compound, theory, remark, result
cubic BaSe(100)/trigonal BaMg2Sb2(10-11) interface, r2SCAN+rVV10, -, work per unit area to separate the interface into two free surfaces 0.72 J/m^2; minimum interfacial distance 2.68 Å; interface dipole (ID) -0.76 eV
Cd(0001) bonded to Ta3N5(110), r2SCAN+rVV10, this method failed its lab check, reversible work per unit area to separate the interface into two free surfaces 0.74 J/m^2; interfacial work of adhesion (bounded above by 2γ of the metal) 0.74 J/m^2; Young contact angle θ_Y 52 deg
"In0.6875Ga0.3125As0.125P0.875/AlAs0.5P0.5 interface, (001) orientation, at the in-plane lattice constant of Al0.5625Ga0.4375As", HSE06 with spin–orbit coupling, -, CBO (second layer − the first layer) 0.002 eV; VBO (first layer − the second layer) 0.403 eV; theoretical band gap E_g of the first layer 1.504 eV; theoretical band gap E_g of the second layer 1.909 eV
orthorhombic Sb2Se3(101)/cubic CdF2(110) junction, r2SCAN+rVV10 with HSE06 band edges, -, VBO (film − the substrate) 3.37 eV; CBO (film − the substrate) -0.52 eV